First-principles data

corundum (Al2O3), Au dopant on an Al site, charge 0, spin 1, about C3 symmetry, nucleus: Al with 6 O at 1.82 to 1.99 Å, 3.25 Å from the atom with the most spin, mean of 3 alike / DD-PBE0 on HSE06 geometries / quadrupole coupling eQVzz/h of ²⁷Al: -3.39 MHz / net spin on the atom (in its Voronoi cell): 0.000 electrons
wurtzite AlN in P63mc, Cr on Al's site, charge -2, spin 5/2, about C3v symmetry, nucleus: Al with 4 N at 1.82 to 1.92 Å, 3.0 Å from the atom with the most spin, mean of 3 alike / r2SCAN on HSE06 geometries / quadrupole coupling eQVzz/h of ²⁷Al: -6.32 MHz / net spin on the atom (in its Voronoi cell): 0.026 electrons